DFT results

compound, case, method, remark, result
Nb(110) with a terrace Cl density of 3.3 per nm², "etch step *NbCl4 + *Cl → NbCl5(g) (the Nb is an adatom, and takes Cl from the terrace), 1.23 nm² surface cell", RPBE//r²SCAN+rVV10, not checked against measurements; its electronic state is in doubt, reaction energy (to the adsorbed product in its lowest form found) 0.71 eV; desorption energy of the gaseous product (from its lowest adsorbed form found) 3.25 eV
"SiI2OH(a) → SiI2(a) + OH(a) at the Si-terminated WSi2(112) surface, tetragonal polymorph", -, rev-vdW-DF2, not checked against measurements; a pose with a barely broken bond is lower, reaction energy (each species adsorbed separately) -0.26 eV